{"formula": "L12 AuCu3", "sg": "Pm-3m", "case": "+1.6% biaxial strain in the (001) plane, other dimensions held", "xc": "BLYP", "density of states within about 0.2 eV of the Fermi energy [states/eV per atom]": 0.298, "strain energy per atom [meV per atom]": 5.768, "average in-plane normal stress (+ tensile, − compressive) [GPa]": 3.894}
{"formula": "trigonal PbGe3", "sg": "P3m1", "case": "on the lattice of SnGe3", "xc": "rSCAN", "density of states within about 0.2 eV of the Fermi energy [states/eV per atom]": 0.130}
{"formula": "trigonal Li2AgHF2", "sg": "P-3m1", "case": "-1.5% biaxial strain in the (0001) plane", "xc": "PBE+D3(BJ)", "density of states within about 0.2 eV of the Fermi energy [states/eV per atom]": 0.059, "strain energy per atom [meV per atom]": 1.792, "average in-plane normal stress (+ tensile, − compressive) [GPa]": -1.963}
{"formula": "tetragonal CdSnTe2", "sg": "P4mm", "xc": "LDA", "density of states within about 0.2 eV of the Fermi energy [states/eV per atom]": 0.404}
{"formula": "VWN2Se2", "sg": "P4/mmm", "xc": "LDA", "remark": "doubtful: the average over energy may be far from the value at the Fermi level itself, and can even change the other way", "density of states within about 0.2 eV of the Fermi energy [states/eV per atom]": 0.779, "spin polarisation in the vicinity of the Fermi level [%]": 2.87}
{"formula": "monoclinic TaIrS4", "sg": "P2/m", "xc": "LDA", "density of states within about 0.2 eV of the Fermi energy [states/eV per atom]": 0.257}
{"formula": "hexagonal Pd2Si", "sg": "P-62m", "case": "+2.4% uniaxial strain along [1-100]", "xc": "PBEsol", "density of states within about 0.2 eV of the Fermi energy [states/eV per atom]": 0.205, "strain energy per atom [meV per atom]": 2.569, "tension-positive uniaxial stress [GPa]": 2.405}
{"formula": "hexagonal TaMoS4", "sg": "P-6m2", "case": "+2.4% biaxial strain in the (0001) plane, other dimensions held", "xc": "PBE+D3(BJ)", "density of states within about 0.2 eV of the Fermi energy [states/eV per atom]": 0.405, "strain energy per atom [meV per atom]": 16.27, "average in-plane normal stress (+ tensile, − compressive) [GPa]": 6.024}
{"formula": "tetragonal Co4Al3Fe", "sg": "P4/mmm", "case": "+3% biaxial strain in the (100) plane", "xc": "r2SCAN", "remark": "doubtful", "density of states within about 0.2 eV of the Fermi energy [states/eV per atom]": 0.408, "spin polarisation in the vicinity of the Fermi level [%]": 4.01}
{"formula": "CoAgSi2", "sg": "Pmn21", "xc": "revTPSS", "density of states within about 0.2 eV of the Fermi energy [states/eV per atom]": 0.435}
{"formula": "orthorhombic TiNbGa2", "sg": "Pmmm", "case": "-2.25% biaxial strain in the (001) plane, other dimensions held", "xc": "revPBE", "density of states within about 0.2 eV of the Fermi energy [states/eV per atom]": 0.452, "Fermi velocity averaged over the Fermi surface [10⁵ m/s]": 4.997}
{"formula": "Sb2Al3P4As", "sg": "R3m", "xc": "revTPSS", "density of states within about 0.2 eV of the Fermi energy [states/eV per atom]": 0.249}
{"formula": "VSe2", "case": "sheet", "xc": "PBEsol", "density of states within about 0.2 eV of the Fermi energy [states/eV per atom]": 0.655, "spin polarisation in the vicinity of the Fermi level [%]": -14.80, "max. atomic spin moment ms [μ_B]": 0.379}
{"formula": "orthorhombic SnPbGe2", "sg": "Pmm2", "case": "-0.8% biaxial strain in the (100) plane", "xc": "PBE", "density of states within about 0.2 eV of the Fermi energy [states/eV per atom]": 0.173}
{"formula": "Zr2Nb3N5", "sg": "R-3m", "xc": "r2SCAN+SOC", "remark": "doubtful", "density of states within about 0.2 eV of the Fermi energy [states/eV per atom]": 0.450}
{"formula": "orthorhombic ZrTaTi2Si4", "sg": "Pmmm", "xc": "PBEsol", "density of states within about 0.2 eV of the Fermi energy [states/eV per atom]": 0.537}